Calculations on orthorhombic Sc5RuIn2 (Pbam) with r²SCAN yield a formation energy from the elements of -0.5 eV atom⁻¹. With r2SCAN+rVV10, we obtain for tetragonal CsK2Hg2Br7 (I4/mmm) a formation energy from the elements of -1.3 eV atom⁻¹. With r2SCAN+rVV10, we obtain for monoclinic Bi2Se3 (C2/m) a formation energy from the elements of -0.4 eV atom⁻¹. Experimentally, Bi2Se3 (R-3m) has a formation enthalpy of -33.9 kcal/mol (298 K, free-energy function of solid estimated, Knudsen effusion). With r²SCAN, we obtain for tetragonal Na2BeSiSe4 (I-4) a formation energy from the elements of -1.0 eV atom⁻¹. Calculations on trigonal Sc3PS2 (P-3m1) with r²SCAN yield a formation energy from the elements of -2.0 eV atom⁻¹. Calculations on orthorhombic LaScZn10 (Pmmm) with r²SCAN yield a formation energy from the elements of -0.3 eV atom⁻¹. Calculations on orthorhombic Hf6WZn5 (Cmmm) with r²SCAN yield a formation energy from the elements of -0.2 eV atom⁻¹. With r²SCAN, we obtain for orthorhombic SrCu5In2 (Immm) a formation energy from the elements of 0.0 eV atom⁻¹. With r²SCAN, we obtain for hexagonal Ti6PtSe2 (P-62m) a formation energy from the elements of -0.8 eV atom⁻¹. Calculations on Cs2Ce(AsO4)2 (I41/amd) with r²SCAN yield a formation energy from the elements of -2.1 eV atom⁻¹. With r2SCAN+U, we obtain for monoclinic RbAcCoO4 (P21/m) a formation energy from the elements of -2.1 eV atom⁻¹. With r²SCAN, we obtain for orthorhombic Mg2TiIr3 (Cmmm) a formation energy from the elements of -0.7 eV atom⁻¹. Calculations on monoclinic Ca2[B3O4(OH)4]Cl (P21/c) with r²SCAN yield a formation energy from the elements of -2.3 eV atom⁻¹. With r²SCAN, we obtain for AmS2 (P21/c) a formation energy from the elements of -1.7 eV atom⁻¹. With r²SCAN, we obtain for tetragonal Ti5Ga2Al (I4/mmm) a formation energy from the elements of -0.4 eV atom⁻¹. With r²SCAN, we obtain for tetragonal ZrNi2Ga5 (I4/mmm) a formation energy from the elements of -0.5 eV atom⁻¹.